At the r²SCAN level, CoGe₂ (Cmce) (+3% biaxial strain parallel to (100)) shows a unit-cell parameter a of 10.56 angstrom, a b-axis length of 5.767 angstrom, a c of 5.770 angstrom, a crystal density of 7.720 g/cc, a mean distance to the closest neighbouring atom of 2.480 angstrom and a shortest Co nearest-neighbour distance of 2.467 angstrom. As measured, unstrained CoGe2 (face-centered orthorhombic) has a density of 7.5 g/cm³. According to HSE, ZrSnPt₂Se₈ (Pm) has a calculated energy gap of 1.21 eV. At the GGA-PBEsol level, Zn₆Hg₂S₆TeSe (Imm2) (-0.8% biaxial strain parallel to (001)) shows a hole conductivity effective mass (directional harmonic mean) of 0.220 m_0, an E(ε) − E(0) of 0.723 meV per atom and a mean biaxial stress (tension positive) of -0.588 GPa. At the TPSS level, CoSnO3 (R-3) shows a magnetization M of 0.60 μB/atom. According to r²SCAN, LaCdPO (R3̄m) has a volume of 20.4 Å³/atom. At the r²SCAN level, Fe₂Pd₃Pt₂Ni (Amm2) ([010] axis strained uniaxially by -1.5%) shows a magnetization M of 1.05 μB/atom. According to HSE, Ca5O4Se (C2/m) (remark: doubtful: it includes the strain energy of another functional's geometry) has a heat of formation of -2.72 eV atom⁻¹. According to MACE-MPA-0 (machine-learned potential), ZnO (P63mc) has a volume of 12.4 Å³/atom. According to GGA-PBEsol, CaSc₂TiP₄ (P2/m) has an electronic DOS in a window of about ±0.2 eV centered on the Fermi energy of 0.192 states/eV per atom. According to r²SCAN, AgZnTe₂ (I4̄2d) ([110] axis strained uniaxially by +3%) has a unit-cell parameter a of 6.382 angstrom, a c of 11.73 angstrom, a crystal density of 5.960 g/cc, a mean distance to the closest neighbouring atom of 2.661 angstrom, a shortest Te nearest-neighbour distance of 2.632 angstrom and a distance from Te to its farthest first-shell neighbor of 2.750 angstrom. According to HSE, BeZnSe₂ (Cc) has a calculated energy gap of 3.52 eV. According to r²SCAN, MnAl2Ge (Cmcm) (-1.5% biaxial strain in the (010) plane) has an electronic DOS in a window of about ±0.2 eV centered on the Fermi energy of 0.199 states/eV per atom, a spin polarisation near the Fermi level of 35.38 % and a largest single-site spin moment (m_max) of 1.062 Bohr magnetons. According to optPBE-vdW, YCoZn₄ (F4̄3m) (at p = 7.5 GPa) (remark: doubtful: the gap is so narrow that the bands may be inverted) has an electron effective mass m* of 0.83 m_0. At the r²SCAN level, Mn2Co4AlSi (R-3m) shows a volume of 11.1 Å³/atom. According to MS-PBEl, CsRbRuCl₄Br₂ (I4̄m2) (remark: doubtful: it includes the strain energy of another functional's geometry) has a heat of formation of -1.13 eV atom⁻¹. According to GGA-PBEsol, MoSi (P2₁3) has a bulk modulus of 229 GPa.